Simulation summary

HSE06 predicts that hafnium-site molybdenum in monoclinic hafnium oxide (remark: less sure for a partly filled d or f shell; a charge may not be stable; the host's gap may be too narrow) has a (-/4-) charge transition level above the VBM of 5.70 eV and a (-/4-) charge transition level below the CBM of 0.02 eV. DD-r2SCAN gives a complex of a selenium substitutional and a platinum substitutional in diamond cubic silicon [#227] (total spin moment of 0 μB in the +2 charge state and 1 μB in the +1 charge state) a (2+/+) charge transition level above the VBM of 0.27 eV and a (2+/+) charge transition level below the CBM of 0.88 eV. G0W0 from r2SCAN + r2SCAN+rVV10 relaxation energies predicts that titanium in an interstitial position in 1T-hafnium disulfide [#164] (remark: a lower state may be missing; not converged with the cell's size; less sure for a partly filled d or f shell; a charge may not be stable; the guest may have taken a host atom's site; not checked against measurements) has a (4+/3+) charge transition level above the VBM of 0.85 eV. HSE06 predicts that carbon in an interstitial position in ordered AlSb₀.₁₂₅As₀.₈₇₅ [#216] (alloy with ordered site occupancies) (remark: a lower state may be missing; this method missed its lab check) has a (+/0) charge transition level above the VBM of 0.30 eV, a (+/0) charge transition level below the CBM of 1.37 eV, a (0/-) charge transition level above the VBM of 1.32 eV and a (0/-) charge transition level below the CBM of 0.35 eV. r2SCAN gives titanium-site cobalt in antiferrodistortive strontium titanate (total magnetic moment 1 μB for q = 0 and 2 μB for q = -1, metastable configuration at q = -1) (remark: the spin is unsure; a lower electronic state was found; depends on the cell's size; may include a distortion of the host itself; this method missed its lab check) a (0/-) charge transition level above the VBM of 1.17 eV and a (0/-) charge transition level below the CBM of 1.14 eV. dielectric-dependent range-separated hybrid r2SCAN gives Y on B's site in free-standing monolayer h-BN (remark: the electrons may not be bound; such values missed their lab check) a (0/-) charge transition level above the VBM of 5.95 eV and a (0/-1) charge transition level relative to the vacuum level of -1.89 eV. r2SCAN+rVV10 with HSE06 band edges + a hydrogenic model with r2SCAN's band mass predicts that zinc in an interstitial position in rhombohedral bismuth telluride (remark: a lower state may be missing; spin-orbit coupling matters here, and is left out; this method missed its lab check) has a (2+/+) charge transition level above the VBM of 0.84 eV, a (2+/+) charge transition level below the CBM of 0.00 eV, a (+/0) charge transition level above the VBM of 0.84 eV and a (+/0) charge transition level below the CBM of 0.00 eV. G0W0 from r2SCAN + r2SCAN relaxation energies predicts that aluminum-site hafnium in luzonite-type Ga₀.₇₅Al₀.₂₅As (alloy with ordered site occupancies) (remark: spin-orbit coupling matters here, and is left out; less sure for a partly filled d or f shell; not converged with the cell's size; not checked against measurements) has a (+/0) charge transition level above the VBM of 1.58 eV.